Simulation summary

P solute at the Σ17 (530)[001] symmetrical tilt GB in bcc Mo, substituting for Mo 2.6 Å from the boundary plane, one solute atom per 0.87 nm² by DFT (r2SCAN) (remark: this method missed its lab check) -> solute binding energy relative to a substitutional site in bulk Mo, negative if bound -1.07 eV